Compound, Case, Method, Remark, C_Q(¹⁷O) [MHz]
am-InGaZnO4, "O atom (bonded to 2 In and 1 Zn at 1.92 to 2.11 Å), defect-free, quenched sample 1", LAK on r2SCAN geometries, such values missed their lab check; a learned potential made the glass, 3.03